First-principles data

Task: estimate the ωB97M-V//ωB97X-D3(BJ) result for gaseous Si(OH)(OEt)3 (name: triethoxy(hydroxy)silane) (remark: not checked against measurements).
Answer: vertical ionization energy 10.15 eV and adiabatic ionization energy 9.42 eV

Q: What does r2SCAN+rVV10 give for the reaction Si-N + HF → Si-F + H-N of one molecule with one Si-N bond in non-crystalline Si4O5N2 (at one 1.73 Å bond picked as typical, with the attacked Si bonded to 2 O and 2 N, and the leaving N to 3 Si at angles of 107° and 129° to the bond, at the transition state) (remark: a learned potential made the glass; the attacked bond doesn't fully break)?
A: The imaginary wavenumber with the rest of the glass held still is 783 cm-1, the distance from the attacked Si to the leaving N is 1.84 Å, the distance from the attacked Si to the molecule's F is 2.02 Å, the distance from the molecule's F to the transferred H is 1.24 Å and the distance from the leaving N to the transferred H is 1.23 Å.

Q: What does r2SCAN ΔSCF on r2SCAN+rVV10 geometries give for a surface Co atom (bonded to 9 Co, and to Si of the adsorbate; level with the adsorbate-free surface's top heavy atom; one of 3 alike) beside reacted SiMe3Cl (split into C2H6Si (on Co), CH3 (on Co) and Cl (on Co)) on clean (0001) surface of cobalt (adsorbed at a surface density of 1.19 × 10¹⁴ per cm²) (remark: its lab check passed, but had no case like this; other products may be lower; about the mean of a spin-split line)?
A: The core-level Co 2p3/2 binding-energy shift (relative to the substrate's own line) is 0.00 eV, the initial-state part of the Co 2p3/2 shift (relative to the substrate's own line) is -0.14 eV and the final-state (screening) part of the Co 2p3/2 shift (relative to the substrate's own line) is 0.14 eV.

Q: What does HSE06 give for Pd substituting for N in free-standing single-layer h-BN (remark: such sites, shapes and spins missed their lab check)?
A: The net spin moment (charge -1) is 0.0 μB, the distance from the Pd atom to its nearest neighbour, B (charge -1) is 2.06 Å and the Bader charge of the Pd atom (charge -1) is -0.85 e.

Q: What does LAK + Boltzmann transport give for fcc Ir(100) roughened by a compact island of about half a monolayer of its own atoms (lateral cell area of 118 Å²) (remark: the same calculation in r2SCAN missed its lab check)?
A: The diffuseness 1 - p of electron scattering (share of drift momentum lost, 0 if specular) is 0.787 and the added resistivity times thickness per surface of a thick film is 5.91 μΩ cm nm.

Q: What does PBEsol give for randomly distributed substitutional B on Si sites in TiSi2 [No. 70] (Si-site fraction 4%, overall site fraction 2.9/100)?
A: The density is 4.16 g/cm³ and the volume change from the perfect crystal with as many sites (uncertain by 0.5 points or more) is -1.0 %.

Task: estimate the rev-vdW-DF2 result for RhAl(110) slab with Al/Rh termination and a CH adsorbate layer (slab cell with a surface area of 1.01 nm²).
Answer: work function (1.0 per nm²) 4.95 eV, mean Bader charge per adsorbate (1.0 per nm²) -1.43 e, work function (4.0 per nm²) 4.77 eV, mean Bader charge per adsorbate (4.0 per nm²) -1.44 e, work function (5.9 per nm²) 4.62 eV and mean Bader charge per adsorbate (5.9 per nm²) -1.20 e

Task: estimate the RPBE on r2SCAN geometries result for substitutional Hf on the Ta site at a stacking fault on the (0001) plane in TaSi2 [No. 180] (displacement vector 1/6[2-1-10]) (remark: not checked against measurements).
Answer: segregation energy (on the site nearest the fault plane, negative if bound) 0.007 eV

Q: What does r2SCAN+rVV10 give for pyridine adsorbed on bare α-quartz SiO2(0001), closed by siloxane bridges (adsorbed as the whole molecule, 0.70 per square nanometre)?
A: The deformation energy of the surface is 0.01 eV, the deformation energy of the adsorbate is 0.00 eV, the interaction energy of the deformed adsorbate and surface is -0.41 eV and the nonlocal dispersion term of the adsorption energy is -0.27 eV.

Task: estimate the ωB97M-V/C-PCM//B3LYP-D4 result for hydrolysis of Si(OH)3–NHBH2 (a cluster mimicking SiBN) at the Si–N bond promoted by H3PO4(aq) (reactants plus 3 explicit H2O, etchant conc. 1 M, direct non-adduct route) (remark: this method missed its lab check; the change with temperature is unreliable; ωB97M-V's Si-N barriers are far below those from measured etch rates).
Answer: log10 of the Eyring rate per bond in s⁻¹ (80 °C, 1 mol/L of etchant) -2.6 and log10 of the Eyring rate per bond in s⁻¹ (160 °C, 1 mol/L of etchant) -1.5

Q: What does r2SCAN give for tetragonal-phase WSi2(110) / TiN(111) (N-terminated) coincidence interface containing interstitial O (area per solute 0.71 nm², supercell with 4:9 surface cells, rotation angle 0.2°, in-plane strains in TiN of 1.2% and 0.4%) (remark: not checked against measurements; an idealized interface, with no sites tried inside the TiN)?
A: The segregation energy from an interstitial site in bulk WSi2 (negative if bound) (most stable site) is -4.23 eV.

Task: estimate the HSE06 on r2SCAN geometries result for an In atom (bonded to 6 O; 3.98 Å from the defect) at an O vacancy (charge 0; the missing O was bonded to 2 In and 2 Zn; nearest metals Zn at 2.1 Å, In at 2.3 Å, Zn at 2.3 Å, In at 2.5 Å and Zn at 2.9 Å) in amorphous 5:1:6 indium-gallium-zinc oxide (remark: such values missed their lab check, which had only other elements; a learned potential made the glass; it may ionize in a larger cell; the sign means little, as η is near 1).
Answer: quadrupole coupling C_Q of ¹¹⁵In -137 MHz

Q: What does r2SCAN+rVV10 give for the band of the umbrella of CH3 bonded to C (one mode per cell) at the reacting site after the step Si-H* + Si(nPr)(OMe)3 → Si-Si(nPr)(OMe)2* + MeOH on (2×1)-reconstructed Si(100) surface with each dimer atom capped by a single H (1.2 nm² per periodic cell) (remark: not checked against measurements; this method's intensities are noisy on Si and Ge, and weak ones by twofold or more; the product may have lower forms)?
A: The infrared intensity (per cell, field normal to the surface) is 1.5 km/mol.

Task: estimate the scalar-relativistic r2SCAN result for an isolated neutral C–Mn atom pair (lowest-lying state found, measured from the free-atom dissociation limit) (remark: not checked against measurements).
Answer: interaction energy (0.1 Å apart) 10764.3 eV, interaction energy (0.125 Å apart) 7519.2 eV, interaction energy (0.15 Å apart) 5497.7 eV, interaction energy (0.2 Å apart) 3169.8 eV, interaction energy (0.25 Å apart) 1957.0 eV and interaction energy (0.3 Å apart) 1281.2 eV

Task: estimate the ωB97M-V//ωB97X-D3(BJ) result for the gas-phase dissociative electron attachment e⁻ + GaCl2(Me-amd) → GaCl2⁻ + Me-amd (Me-amd: N,N'-dimethylacetamidinato) (remark: not checked against measurements).
Answer: thermochemical threshold energy at 0 K 1.00 eV

Task: estimate the r2SCAN+rVV10 on rescaled rev-vdW-DF2 geometries result for Pt in place of one Si atom 4.5 Å below the Si-terminated hexagonal MoSi2(10-11) surface (remark: the same calculation in rev-vdW-DF2 missed its lab check on pure metals).
Answer: substitution energy (Pt taken from solid Pt, Si returned to solid Si) 1.43 eV

Task: estimate the r2SCAN result for an O atom (bonded to 2 Ga and 1 Zn; 3.52 Å from the defect) at an O vacancy holding one H (charge +1; as H on metal; the missing O was bonded to 1 In, 1 Ga and 1 Zn; nearest metals Zn at 1.8 Å, In at 2.2 Å, Ga at 2.7 Å, Zn at 3.3 Å and Zn at 3.7 Å) in amorphous 1:3:2 indium-gallium-zinc oxide (remark: not checked against measurements; a learned potential made the glass; without the cell's charged background, about 0.2 eV higher per unit of positive charge; with the core hole its sign may differ).
Answer: initial-state O 1s binding-energy shift (relative to its element's mean in the defect-free film) -0.09 eV and initial-state O 1s binding-energy shift (relative to the same atom without the defect) 0.03 eV

Q: What does ωB97M-V//ωB97X-D3(BJ) give for the gas-phase dissociation VMe4⁺ → VMe3⁺ (rearranged) + CH3 (remark: not checked against measurements; unsure, as CCSD(T) disagrees)?
A: The dissociation energy at 0 K is 1.46 eV.

Task: estimate the B2GP-PLYP-D3(BJ)//ωB97X-D3(BJ) result for gaseous WFCl2⁻ (quintet, anion of: dichlorofluorotungsten) (remark: a ground state's spin is unsure).
Answer: electronic energy of the triplet relative to the quintet 0.03 eV

Task: estimate the HSE06 on r2SCAN geometries result for an O atom (bonded to 1 Ga and 2 Zn; 1.86 Å from the defect) at interstitial H (charge +1; as a hydroxyl; nearest metals Ga at 2.3 Å, Zn at 2.6 Å, Ga at 2.7 Å, Zn at 2.9 Å and Zn at 3.1 Å) in amorphous gallium zinc oxide with an atomic Ga:Zn ratio of 1:5 (remark: such values missed their lab check; a learned potential made the glass; the sign means little, as η is near 1).
Answer: quadrupole coupling C_Q of ¹⁷O 3.68 MHz

Task: estimate the PW6B95-D3(BJ)//ωB97X-D3(BJ) result for the formation of Ir(CH2CHCH2)(SiH3)2(CO)3 from Ir(CH2CHCH2)(CO)3 and Si2H6 by gas-phase oxidative addition (remark: the same calculation in ωB97M-V missed its lab check on transition metals' reaction enthalpies).
Answer: reaction enthalpy at 298 K -70.8 kJ/mol

Q: What does rev-vdW-DF2//r2SCAN+rVV10 give for the reaction HBr(g) → Br(surface) + 1/2 H2(g) on TiN(100) surface carrying 2.8 adsorbed bromine atoms per nm², with no adsorbates beforehand (0.71 nm² slab cell) (remark: not checked against measurements)?
A: The mean reaction energy (from zero up to this coverage) is -1.64 eV.

Task: estimate the PBE0-D3(BJ) on r2SCAN+rVV10 geometries result for one He atom in hydrogenated amorphous SiC with 42 atomic percent hydrogen (simulated as Si40C44H60) (at the bottleneck found in one amorphous cell, encircled by 9 Si and 9 C atoms, centered 1.66 Å from the closest unperturbed network atom, He and H making the closest contact at 1.94 Å) (remark: not checked against measurements; the glass is a bond-switching model).
Answer: barrier to permeation (highest point of the easiest path through the glass, relative to the free gas) 0.51 eV and barrier to diffusion (highest point of the easiest path through the glass, relative to the lowest site) 0.56 eV

Task: estimate the r2SCAN-D4/SMD//B3LYP-D4 result for the oxidative reaction between the HO2⁻ ion and the Ge–H bond of GeH(SiH3)(OH)–H (model cluster for SiGe) in aqueous medium (microsolvated by 3 additional H2O, c(etchant) = 1 mol/L, oxidation in multiple steps) (remark: this method missed its lab check; no saddle was found, so a constrained structure stands in for it).
Answer: Gibbs energy of the first transition state relative to the separated reactants (Ge-O forms, 25 °C) 19.6 kJ/mol

Task: estimate the r2SCAN+rVV10 result for a substrate-free Hf0.5Zr0.5O2 film 8 cation layers thick, cut parallel to the (-101) plane of the monoclinic P21/c crystal (Hf and Zr on alternating planes, each surface covered with 3 HF per 35 Å² cell) (remark: not checked against measurements).
Answer: mean bond length of F bound to 1 cation (at the surface) 2.00 Å, mean Bader charge of F bound to 1 cation (at the surface) -0.75 e, mean bond length of F bound to 2 cations (at the surface) 2.13 Å, mean Bader charge of F bound to 2 cations (at the surface) -0.75 e, mean bond length of O bound to 3 cations (at the surface) 2.10 Å and mean Bader charge of O bound to 3 cations (at the surface) -1.30 e

Task: estimate the r2SCAN+rVV10 result for m-phase ZrO2 (P21/c), Sn dopant at 3.12% of cation sites, non-charge-compensated O vacancies at 3.12% of O sites (fully relaxed, single Zr31SnO62 SQS).
Answer: mean Born effective charge of Sn 1.85 e, mean Born effective charge of Zr 5.31 e and mean Born effective charge of O -2.69 e

Task: estimate the a collision-limit estimate on r2SCAN-D4//PBE0-D3(BJ) result for the gas-phase reaction Bi(CF3)3 → Bi(CF3)2 + CF3 (remark: not checked against measurements).
Answer: log10 of an upper bound on the high-pressure rate constant in s⁻¹ (200 °C) -0.7, log10 of an upper bound on the high-pressure rate constant in s⁻¹ (300 °C) 2.9 and log10 of an upper bound on the high-pressure rate constant in s⁻¹ (400 °C) 5.4

Q: What does ωB97X-D3(BJ) give for gaseous Mo(OSiH2OSiH2OH)Cl4?
A: The dipole moment is 4.61 D.

Task: estimate the HSE06 on r2SCAN geometries result for R3m-phase InGaZnO4 doped on the Zn site at Si/(Si + Zn) = 11.1 at.% (1.4×10²¹ Si atoms/cm³) (crystalline, Ga and Zn in distinct layers, ordered neutral dopants, lattice constants fixed at pristine r2SCAN values, SOC neglected) (remark: not checked against measurements).
Answer: Fermi level above the conduction band edge (undoped host with as many electrons in jellium) 2.001 eV

Task: estimate the HSE06 on r2SCAN+rVV10 geometries result for hexagonal wurtzite GaN (+3% biaxially strained (0001) film, concerted polarization flip through the flat-layered hexagonal structure).
Answer: theoretical band gap (at the transition state) 2.84 eV

Q: What does transition-state theory on r2SCAN+rVV10 give for the reaction C (second layer) + Si (top layer) → C (top layer) + Si (second layer) (direct exchange between the top two layers; the two bonded atoms swap places directly, with no adatom or vacancy to help) on H-terminated Si(001)-(2×1) (in-plane supercell area 2.36 nm²) (remark: not checked against measurements; a spin crossing wasn't calculated; a structure isn't fully relaxed; its electronic state is in doubt)?
A: The log10 of the rate constant of crossing the barrier in s⁻¹ (400 °C) is -9.1, the log10 of the rate constant of crossing the barrier in s⁻¹ (600 °C) is -3.8, the log10 of the rate constant of crossing the barrier in s⁻¹ (800 °C) is -0.6 and the log10 of the rate constant of crossing the barrier in s⁻¹ (1000 °C) is 1.7.

Q: What does ωB97M-V//ωB97X-D3(BJ) give for the electron-induced dipolar dissociation of gaseous MoF3Cl3 into F⁻ and MoF2Cl3⁺ (remark: not checked against measurements)?
A: The thermochemical threshold energy at 0 K is 9.00 eV.